formula  symmetry  case  theory  density of states within about 0.4 eV of the Fermi level [states/eV per atom]
La6IrP2Se3  P-1  Cl substituting for Se (site 2 of 2), 1 in 9  r2SCAN  0.556
Ti7VC4  R3m  neutral C vacancy (next to 6 Ti), 24-atom cell  optPBE-vdW  0.819
Mg3Y3Rh2Zn  P31m  neutral O interstitial, 27-site supercell  HSE06  0.504
Ni3Cu3S8  R-3m  neutral Cu-on-Ni antisite, 28-site supercell  LDA  0.669
V5Ru6Si  Cmmm  neutral vanadium monovacancy (next to 8 Ru), 36-site supercell  LDA  0.983
Si3C2Ge  P-4m2  neutral F interstitial, 48-site supercell  HSEsol  0.131
AlB2-type YB2  P6/mmm  -  PBEsol  0.353
HfAuAl  P31m  -  HSE12s  0.328